Formula  Space group  Case  Functional  Remark  Result
KCdCO3F  P-6m2  -  GGA-PBEsol  doubtful  hole mass (harmonic mean over directions) 5.819 m_e
ordered Zr0.5Ti0.5GeO4  I-4  +1.2% equibiaxial strain in (001)  GGA-PBEsol  doubtful  hole mass (harmonic mean over directions) 1.011 m_e
ordered W0.5Mo0.5Se0.25Te1.75  P3m1  uniaxial strain ε = +2% along [1-100]  r2SCAN+rVV10  -  hole mass (harmonic mean over directions) 1.296 m_e; energy relative to the unstrained cell 3.866 meV/atom; uniaxial stress, positive in tension 2.485 GPa
tetragonal CHN  I4mm  -  r2SCAN+rVV10  doubtful  hole mass (harmonic mean over directions) 2.525 m_e
HgBe3S3Se  Pmm2  -  mBEEF  -  hole mass (harmonic mean over directions) 0.531 m_e
CsAlAsH  P3m1  (0001) biaxial strain, ε_∥ = +2.4%, ε_⊥ = 0  TM  -  hole mass (harmonic mean over directions) 1.143 m_e; energy relative to the unstrained cell 8.585 meV/atom; mean in-plane stress, positive in tension 2.333 GPa
ordered Cs0.5Na0.5Br  P4/nmm  lattice fixed to that of CsAgBr2  PBEsol+D3(BJ)  -  hole mass (harmonic mean over directions) 0.996 m_e
β-Lu2Si2O7  -  under 1.5 GPa pressure  TM  -  hole mass (harmonic mean over directions) 2.655 m_e
In4SnSe4  Pa-3  -  rev-vdW-DF2  -  hole mass (harmonic mean over directions) 0.279 m_e
AuBiO2  C2/m  -  LDA  doubtful  hole mass (harmonic mean over directions) 1.396 m_e
InGaMgO4  R3m  -  r²SCAN  doubtful  hole mass (harmonic mean over directions) 2.794 m_e
ScGaAlN3  P3m1  -  GGA-PBEsol  -  hole mass (harmonic mean over directions) 0.669 m_e; shear modulus (Hill average) 142.6 GPa; Young's modulus (Hill average) 354.9 GPa; elastic constant C11 469.2 GPa; elastic constant C12 131.7 GPa